* TiCu5Sn2 intermetallic [P4/mmm, #123]: DFT (r2SCAN) n(Ti 3d) per atom summed over filled states 3.1, E_F-referenced center of mass of the occupied Ti 3d partial DOS -1.83 eV, n(Cu 3d) per atom summed over filled states 9.8, E_F-referenced center of mass of the occupied Cu 3d partial DOS -3.55 eV, n(Sn 5s) per atom summed over filled states 1.4, E_F-referenced center of mass of the occupied Sn 5s partial DOS -8.70 eV
* Ba4SrAu2O8 [I4/mmm]: DFT (r2SCAN) G 31.1 GPa, Young's modulus of elasticity 83.6 GPa, Poisson's ratio ν 0.34, crystallographic density D_x 7.53 g/cm³, B 88.8 GPa, elastic anisotropy (universal index) 4.1
* cesium rubidium cobalt chloride CsRbCo2Cl8 [P-1, #2]: r2SCAN+U+rVV10 E_form -1.26 eV per atom
* zirconium gallium germanide Zr2GaGe3 [Amm2, #38]: DFT (r2SCAN) n(Zr 4d) per atom summed over filled states 3.2, E_F-referenced center of mass of the occupied Zr 4d partial DOS -2.36 eV, n(Ga 4s) per atom summed over filled states 1.1, E_F-referenced center of mass of the occupied Ga 4s partial DOS -6.28 eV, n(Ga 4p) per atom summed over filled states 2.1, E_F-referenced center of mass of the occupied Ga 4p partial DOS -3.51 eV
* C4H10N2S [P2_1/c, #14]: hybrid DFT (HSE06) calculated minimum vertical gap between the valence and conduction bands 5.07 eV, calculated SOC-corrected band gap 5.04 eV
* ScNbRu2 [Pmma]: DFT (r2SCAN) L* 80, CIELAB a* 0.00, yellowness (b*) 1, metric chroma C*_ab 1
* cesium tin arsenide CsSnAs [C2/m, #12]: r2SCAN+rVV10 conduction-band effective mass 0.07 mₑ
* Ti6Ga2Al intermetallic [P-62m, #189]: DFT (r2SCAN) net spin moment 0.00 μB/atom
* Ca2Ag3Ga4Sn intermetallic [P-4m2, #115]: DFT (r2SCAN) reflectance dip wavelength 570 nm, R at the reflectance dip 51 %
* Ti4TaIr5 intermetallic [P4/mmm, #123]: DFT (r2SCAN) d_NN(Ti–Ir) 2.66 Å, d_NN(Ta–Ir) 2.84 Å
* NbFeNi intermetallic [Imma, #74]: DFT (r2SCAN) net spin moment 0.00 μB/atom
* rubidium indium sulfide RbIn5S8 [C2/m, #12]: DFT (r2SCAN) centre of gravity of the occupied S 3p states with respect to the top of the valence band -1.86 eV